Computed values

We ran rev-vdW-DF2 on the surface reaction HCHO_ads → HCO_ads + H_ads on Mo(110) with 2.7 × 10¹⁴ cm⁻² of preadsorbed CH₂CHCH₂ (1.12 nm² cell) and found that its d(C–H) at the transition state for the bond being cleaved is 1.48 angstrom, its absolute value of the transition-state imaginary frequency, frozen slab is 935 1/cm, its Q_ads^TS (Bader, net) is -1.09 e and its ZPE(TS) − ZPE(reactant state) is -0.12 eV.
We ran rev-vdW-DF2 on the surface reaction CH₃CH₂I_ads → CH₃CHI_ads + H_ads on Ru(0001) with 9.8 × 10¹⁴ cm⁻² of preadsorbed O (1.02 nm² cell) (remark: the layer rearranges into a higher form than its reference, and a lower one may exist) and found that its d(C–H) at the transition state for the bond being cleaved is 1.45 angstrom, its absolute value of the transition-state imaginary frequency, frozen slab is 700 1/cm, its Q_ads^TS (Bader, net) is 0.20 e and its ZPE(TS) − ZPE(reactant state) is -0.15 eV.
When the reaction IrCp(CO)2* → Ir(cyclo[CCHCHCHCH])(CO)2* + H* on Ir(111) precovered with 5.6 NH per nm² (1.61 nm² cell) is calculated with rev-vdW-DF2 (remark: the layer has a lower arrangement that the search missed; counts from the reactant's rearranged layer; the top may be too high, as its layer is in a higher form than the reactant's; the search may have missed a lower arrangement of the layer), the d(C–H) at the transition state for the bond being cleaved is 1.47 angstrom, the absolute value of the transition-state imaginary frequency, frozen slab is 670 1/cm, the Q_ads^TS (Bader, net) is -0.50 e and the ZPE(TS) − ZPE(reactant state) is -0.17 eV.